Calculated properties

formula; case; functional; remark; result
isolated neutral Sc–Co diatomic system; lowest state found, V(r)/(Z_1Z_2e²/4πε_0r); scalar-relativistic r2SCAN; not checked against measurements; "interatomic screening function at 0.2 Å separation 0.259; interatomic screening function at 0.25 Å separation 0.199; interatomic screening function at 0.3 Å separation 0.153; interatomic screening function at 0.35 Å separation 0.120; interatomic screening function at 0.4 Å separation 0.0960; interatomic screening function at 0.45 Å separation 0.0788"
isolated neutral F–Ca diatomic system; lowest state found, V(r)/(Z_1Z_2e²/4πε_0r); scalar-relativistic r2SCAN; not checked against measurements; "interatomic screening function at 0.125 Å separation 0.442; interatomic screening function at 0.15 Å separation 0.389; interatomic screening function at 0.2 Å separation 0.303; interatomic screening function at 0.25 Å separation 0.237; interatomic screening function at 0.3 Å separation 0.189; interatomic screening function at 0.35 Å separation 0.155"
isolated neutral Ca–Co diatomic system; lowest state found, V(r)/(Z_1Z_2e²/4πε_0r); scalar-relativistic r2SCAN; not checked against measurements; "interatomic screening function at 0.2 Å separation 0.261; interatomic screening function at 0.25 Å separation 0.202; interatomic screening function at 0.3 Å separation 0.155; interatomic screening function at 0.35 Å separation 0.121; interatomic screening function at 0.4 Å separation 0.0970; interatomic screening function at 0.45 Å separation 0.0794"
isolated neutral As–Hg diatomic system; lowest state found, V(r)/(Z_1Z_2e²/4πε_0r); scalar-relativistic r2SCAN; not checked against measurements; "interatomic screening function at 0.8 Å separation 0.0120; interatomic screening function at 0.9 Å separation 0.00838; interatomic screening function at 1 Å separation 0.00582; interatomic screening function at 1.1 Å separation 0.00400; interatomic screening function at 1.2 Å separation 0.00276; interatomic screening function at 1.3 Å separation 0.00191"
an isolated pair of neutral Si and Rh atoms; lowest electronic state found, the interaction energy over the bare nuclei's repulsion; scalar-relativistic r2SCAN; not checked against measurements; "interatomic screening function at 1.8 Å separation -0.000646; interatomic screening function at 2 Å separation -0.000911"
an isolated pair of neutral Cd and Sn atoms; lowest electronic state found, the interaction energy over the bare nuclei's repulsion; scalar-relativistic r2SCAN; not checked against measurements; "interatomic screening function at 0.35 Å separation 0.0917; interatomic screening function at 0.4 Å separation 0.0726; interatomic screening function at 0.45 Å separation 0.0592; interatomic screening function at 0.5 Å separation 0.0491; interatomic screening function at 0.6 Å separation 0.0335; interatomic screening function at 0.7 Å separation 0.0225"
isolated neutral Ge–Bi diatomic system; lowest state found, V(r)/(Z_1Z_2e²/4πε_0r); scalar-relativistic r2SCAN; not checked against measurements; "interatomic screening function at 0.35 Å separation 0.0839; interatomic screening function at 0.4 Å separation 0.0663; interatomic screening function at 0.45 Å separation 0.0528; interatomic screening function at 0.5 Å separation 0.0419; interatomic screening function at 0.6 Å separation 0.0268; interatomic screening function at 0.7 Å separation 0.0180"
isolated neutral S–Cu diatomic system; lowest state found, V(r)/(Z_1Z_2e²/4πε_0r); scalar-relativistic r2SCAN; not checked against measurements; "interatomic screening function at 1.1 Å separation 0.00578; interatomic screening function at 1.2 Å separation 0.00380; interatomic screening function at 1.3 Å separation 0.00234; interatomic screening function at 1.4 Å separation 0.00125; interatomic screening function at 1.5 Å separation 0.000462; interatomic screening function at 1.6 Å separation -9.92e-05"
isolated neutral Sc–I diatomic system; lowest state found, V(r)/(Z_1Z_2e²/4πε_0r); scalar-relativistic r2SCAN; not checked against measurements; "interatomic screening function at 0.6 Å separation 0.0396; interatomic screening function at 0.7 Å separation 0.0274; interatomic screening function at 0.8 Å separation 0.0200; interatomic screening function at 0.9 Å separation 0.0150; interatomic screening function at 1 Å separation 0.0114; interatomic screening function at 1.1 Å separation 0.00856"
isolated neutral Ag–Cs diatomic system; lowest state found, V(r)/(Z_1Z_2e²/4πε_0r); scalar-relativistic r2SCAN; not checked against measurements; "interatomic screening function at 0.35 Å separation 0.0884; interatomic screening function at 0.4 Å separation 0.0704; interatomic screening function at 0.45 Å separation 0.0573; interatomic screening function at 0.5 Å separation 0.0472; interatomic screening function at 0.6 Å separation 0.0319; interatomic screening function at 0.7 Å separation 0.0217"
an isolated pair of neutral Ge and Re atoms; lowest electronic state found, the interaction energy over the bare nuclei's repulsion; scalar-relativistic r2SCAN; "not checked against measurements; lacks spin-orbit coupling, which matters here"; "interatomic screening function at 1.6 Å separation 0.000432; interatomic screening function at 1.8 Å separation 4.38e-05; interatomic screening function at 2 Å separation -0.000141; interatomic screening function at 2.2 Å separation -0.000213"
an isolated pair of neutral C and V atoms; lowest electronic state found, the interaction energy over the bare nuclei's repulsion; scalar-relativistic r2SCAN; "not checked against measurements; r2SCAN's free V atom has a configuration that isn't the lowest in CCSD(T)"; "interatomic screening function at 0.6 Å separation 0.0570; interatomic screening function at 0.7 Å separation 0.0362; interatomic screening function at 0.8 Å separation 0.0224; interatomic screening function at 0.9 Å separation 0.0136; interatomic screening function at 1 Å separation 0.00758; interatomic screening function at 1.1 Å separation 0.00361"
an isolated pair of neutral Fe and Ba atoms; lowest electronic state found, the interaction energy over the bare nuclei's repulsion; scalar-relativistic r2SCAN; not checked against measurements; "interatomic screening function at 0.7 Å separation 0.0223; interatomic screening function at 0.8 Å separation 0.0153; interatomic screening function at 0.9 Å separation 0.0103; interatomic screening function at 1 Å separation 0.00688; interatomic screening function at 1.1 Å separation 0.00462; interatomic screening function at 1.2 Å separation 0.00310"
an isolated pair of neutral Ar atoms; lowest electronic state found, the interaction energy over the bare nuclei's repulsion; scalar-relativistic r2SCAN; this method missed its lab check on noble gases' repulsion below 80 eV; "interatomic screening function at 0.15 Å separation 0.363; interatomic screening function at 0.2 Å separation 0.278; interatomic screening function at 0.25 Å separation 0.222; interatomic screening function at 0.3 Å separation 0.184; interatomic screening function at 0.35 Å separation 0.148; interatomic screening function at 0.4 Å separation 0.120"
an isolated pair of neutral Ti and Pt atoms; lowest electronic state found, the interaction energy over the bare nuclei's repulsion; scalar-relativistic r2SCAN; not checked against measurements; "interatomic screening function at 0.3 Å separation 0.117; interatomic screening function at 0.35 Å separation 0.0911; interatomic screening function at 0.4 Å separation 0.0713; interatomic screening function at 0.45 Å separation 0.0563; interatomic screening function at 0.5 Å separation 0.0451; interatomic screening function at 0.6 Å separation 0.0300"
an isolated pair of neutral Y and W atoms; lowest electronic state found, the interaction energy over the bare nuclei's repulsion; scalar-relativistic r2SCAN; not checked against measurements; "interatomic screening function at 0.8 Å separation 0.0114; interatomic screening function at 0.9 Å separation 0.00784; interatomic screening function at 1 Å separation 0.00536"